Computed values

NiHg4 (Im-3m), at 6 GPa
functional: LDA
remark: without LO-TO splitting
highest optical phonon frequency at Γ: 268 cm-1

TaTe2, nanosheet
functional: r²SCAN
remark: without LO-TO splitting
highest optical phonon frequency at Γ: 217 cm-1

CaLaBi2O6 (Fm-3m)
functional: GGA-PBE
remark: without LO-TO splitting
highest optical phonon frequency at Γ: 586 cm-1

B2 YZn (Pm-3m), -2% biaxial strain in the (111) plane
functional: GGA-PBEsol
remark: without LO-TO splitting
highest optical phonon frequency at Γ: 162 cm-1